Calculated properties

According to r2SCAN meta-GGA, an O atom (bonded to 2 In and 2 Ga; 3.30 Å from the defect) at an O vacancy holding one H (charge -1; as H on metal; the missing O was bonded to 2 In and 1 Zn; nearest metals In at 1.9 Å, In at 2.0 Å, In at 2.6 Å, Ga at 3.2 Å and Ga at 3.3 Å) in a-InGaZnO4 (cooling rate 270 K/ps) (remark: such values missed their lab check; a learned potential made the glass; metals trap two of the electrons, and in HSE06 such forms are almost never as stable as charge +1; includes a lasting rearrangement of the glass) has an electric quadrupole coupling constant C_Q of the O-17 nucleus of 3.22 MHz and an EFG asymmetry parameter η of 0.76.

At the r2SCAN meta-GGA level, an O atom (bonded to 2 In and 2 Zn; 2.90 Å from the defect) at an O vacancy holding two H (charge +2; as one H on metal and a hydroxyl; the missing O was bonded to 3 In and 1 Zn; nearest metals Zn at 1.9 Å, In at 2.2 Å, In at 2.2 Å, In at 2.7 Å and Zn at 3.3 Å) in amorphous indium zinc oxide with an atomic In:Zn ratio of 1:1 (remark: such values missed their lab check; a learned potential made the glass; the structure isn't a minimum in HSE06; the sign means little, as η is near 1) shows an electric quadrupole coupling constant C_Q of the O-17 nucleus of 1.16 MHz and an EFG asymmetry parameter η of 0.91.

According to r2SCAN with semicore states, an O atom (bonded to 3 Ga at 1.85 to 1.98 Å) (the higher in coupling of 2 such) in amorphous Ga2O3 (defect-free, quenched sample 3) (remark: such values missed their lab check; a learned potential made the glass) has an electric quadrupole coupling constant C_Q of the O-17 nucleus of 3.87 MHz.

At the HSE06 on r2SCAN geometries level, an O atom (bonded to 1 In and 3 Zn; 2.93 Å from the defect) at an O vacancy holding one H (charge +1; as H on metal; the missing O was bonded to 1 In, 1 Ga and 1 Zn; nearest metals In at 1.8 Å, Zn at 2.5 Å, Ga at 2.6 Å, In at 3.2 Å and Zn at 3.4 Å) in amorphous oxide with a metal composition of In:Ga:Zn = 1:1:4 (remark: such values missed their lab check; a learned potential made the glass; the sign means little, as η is near 1) shows an electric quadrupole coupling constant C_Q of the O-17 nucleus of 2.61 MHz.

At the r2SCAN meta-GGA level, an O atom (bonded to 1 In and 2 Ga; 3.38 Å from the defect) at interstitial H (charge +1; as a hydroxyl; nearest metals In at 2.5 Å, Ga at 2.5 Å, In at 2.6 Å, Ga at 3.0 Å and Ga at 3.0 Å) in amorphous oxide with a metal composition of In:Ga:Zn = 1:2:1 (remark: such values missed their lab check; a learned potential made the glass; includes a lasting rearrangement of the glass) shows an electric quadrupole coupling constant C_Q of the O-17 nucleus of 6.51 MHz and an EFG asymmetry parameter η of 0.55.

At the LAK on r2SCAN geometries level, an O atom (bonded to 1 Ga and 2 Zn; 3.21 Å from the defect) at an O vacancy (charge 0; the missing O was bonded to 2 In and 2 Zn; nearest metals Zn at 1.7 Å, In at 1.7 Å, In at 2.3 Å, Zn at 3.0 Å and Ga at 3.5 Å) in amorphous oxide with a metal composition of In:Ga:Zn = 1:1:2 (remark: such values missed their lab check; a learned potential made the glass; the structure isn't a minimum in HSE06) shows an electric quadrupole coupling constant C_Q of the O-17 nucleus of 4.53 MHz.

According to r2SCAN meta-GGA, an O atom (bonded to 1 In, 1 Ga and 2 Zn; 3.44 Å from the defect) at interstitial H (charge -1; as a hydroxyl; nearest metals Zn at 2.4 Å, Ga at 2.5 Å, Zn at 3.0 Å, In at 3.2 Å and Ga at 3.3 Å) in amorphous oxide with a metal composition of In:Ga:Zn = 4:2:3 (remark: such values missed their lab check; a learned potential made the glass; it may ionize in a larger cell; metals trap two of the electrons, and in HSE06 such forms are almost never as stable as charge +1; includes a lasting rearrangement of the glass) has an electric quadrupole coupling constant C_Q of the O-17 nucleus of 2.80 MHz and an EFG asymmetry parameter η of 0.15.

At the r2SCAN meta-GGA level, an O atom (bonded to 2 In and 1 Ga; 2.69 Å from the defect) at an O vacancy (charge +2; the missing O was bonded to 3 In and 1 Ga; nearest metals In at 2.4 Å, In at 2.4 Å, In at 2.7 Å, Ga at 3.0 Å and Ga at 3.5 Å) in amorphous indium gallium oxide with an atomic In:Ga ratio of 3:1 (remark: such values missed their lab check; a learned potential made the glass; includes a lasting rearrangement of the glass) shows an electric quadrupole coupling constant C_Q of the O-17 nucleus of 5.45 MHz and an EFG asymmetry parameter η of 0.88.

At the HSE06 on r2SCAN geometries level, an O atom (bonded to 2 Ga and 1 Zn at 1.84 to 1.95 Å) in amorphous Ga-Zn oxide (Ga:Zn = 1:2) (defect-free, quenched sample 1) (remark: such values missed their lab check; a learned potential made the glass) shows an electric quadrupole coupling constant C_Q of the O-17 nucleus of 5.03 MHz.

At the LAK on r2SCAN geometries level, an O atom (bonded to 2 In and 2 Zn; 3.05 Å from the defect) at interstitial H (charge -1; as H on metal; nearest metals Zn at 1.7 Å, In at 1.9 Å, Zn at 2.3 Å, In at 2.7 Å and In at 3.3 Å) in amorphous In-Ga-Zn oxide (In:Ga:Zn = 3:1:1) (remark: such values missed their lab check; a learned potential made the glass; usually not the lowest form at this charge; includes a lasting rearrangement of the glass) shows an electric quadrupole coupling constant C_Q of the O-17 nucleus of 3.02 MHz.

At the r2SCAN with semicore states level, an O atom (bonded to 2 In and 1 Ga at 1.80 to 2.21 Å) in amorphous oxide with a metal composition of In:Ga:Zn = 2:1:1 (non-defective cell, melt-quench realization 5) (remark: such values missed their lab check; a learned potential made the glass) shows an electric quadrupole coupling constant C_Q of the O-17 nucleus of 5.09 MHz.

According to HSE06 on r2SCAN geometries, an O atom (bonded to 1 In and 3 Zn; to 2 In and 2 Zn without the defect; 2.03 Å from the defect) at an O vacancy holding one H (charge -1; as H on metal; the missing O was bonded to 1 In and 3 Zn; nearest metals Zn at 1.5 Å, Zn at 2.0 Å, Zn at 2.1 Å, In at 2.1 Å and In at 3.5 Å) in amorphous indium zinc oxide with an atomic In:Zn ratio of 1:3 (remark: such values missed their lab check; a learned potential made the glass; it may ionize in a larger cell; metals trap two of the electrons, and in HSE06 such forms are almost never as stable as charge +1) has an electric quadrupole coupling constant C_Q of the O-17 nucleus of -0.91 MHz.